Calculated properties

Within PBEsol, Mg-Si co-doped h-BN-like AlN (16.7% Mg, 16.7% Si of cation sites), constrained to be planar (zero stress, one Al32Mg8Si8N48 special quasirandom structure (SQS)) (remark: not checked against measurements) is found to have a lattice constant a of 3.316 Å and a lattice constant c of 4.147 Å. The quadruple Shockley fault with Zhdanov notation (4,4) on (0001) in CSi [#186] (4H stacking, Zhdanov indices ordered towards the Si face, with a fault periodicity of 60 Å) was studied in TASK on r²SCAN geometries (remark: not checked against measurements), where its computed band gap narrowing equals 0.554 eV, its valence band edge relative to the perfect crystal's equals 0.048 eV and its conduction band edge relative to the perfect crystal's equals -0.506 eV. Within r²SCAN+rVV10//rev-vdW-DF2, the dissociation of adsorbed cyclo[CH(SiCl3)CHCHCHCH] into adsorbed Cp and SiCl3 on Si-terminated RhSi(011) (MnP structure, axes b < a < c) (remark: not checked against measurements) is found to have a reaction energy (each species adsorbed separately) of -0.27 eV. Within r²SCAN-D4//ωB97X-D3(BJ), the gas-phase addition MoO2Cl2 + NH3 → Mo(NH2O)(OH)Cl2 (remark: not checked against measurements) is found to have a reaction enthalpy at 298 K of 221.9 kJ/mol. Within HSE06, interstitial H next to interstitial N in wurtzite GaN [P63mc] (in its lowest form at each charge) (remark: not checked against measurements) is found to have a change in formation energy at a hydrostatic volume change of -1.5% (charge 0) of 257 meV, a change in formation energy at a hydrostatic volume change of +1.5% (charge 0) of -248 meV, a change in formation energy at -2% biaxial strain in the (001) plane (charge 0) of 500 meV, a change in formation energy at +2% biaxial strain in the (001) plane (charge 0) of -595 meV, a change in formation energy at -1% strain under uniaxial stress along [100] in the most favourable orientation (charge 0) of 28 meV and a change in formation energy at +1% strain under uniaxial stress along [100] in the most favourable orientation (charge 0) of -142 meV. Ti_Al in AlAs (charge state +1, free-carrier scattering neglected) was studied in PBEsol (partly with r²SCAN force constants) + T-matrix and Boltzmann transport (remark: the same calculation in r2SCAN missed its lab check on dopants that give free carriers; the defect's scattering is probably a little low), where its lattice thermal conductivity at 300 K (1e17 defects/cm³) equals 70.4 W/(m K), its lattice thermal conductivity at 300 K (1e18 defects/cm³) equals 69.3 W/(m K), its lattice thermal conductivity at 300 K (1e19 defects/cm³) equals 60.9 W/(m K), its lattice thermal conductivity at 300 K (1e20 defects/cm³) equals 33.8 W/(m K) and its lattice thermal conductivity at 300 K (1e21 defects/cm³) equals 12.2 W/(m K). Within r²SCAN+rVV10//rev-vdW-DF2, the reaction CH3NC(CH3)NCHO* → CH3NC(CH3)NCO* + H* on Cu(111) (remark: not checked against measurements) is found to have a reaction energy (each species adsorbed separately) of 0.66 eV. the chromium–rhodium neutral-atom pair in isolation (putative electronic ground state) was studied in scalar-relativistic r²SCAN, where its highest occupied orbital energy (0.25 Å apart) equals -2.43 eV, its highest occupied orbital energy (0.3 Å apart) equals -4.10 eV, its highest occupied orbital energy (0.35 Å apart) equals -3.78 eV, its highest occupied orbital energy (0.4 Å apart) equals -3.52 eV, its highest occupied orbital energy (0.45 Å apart) equals -3.53 eV and its highest occupied orbital energy (0.5 Å apart) equals -3.38 eV.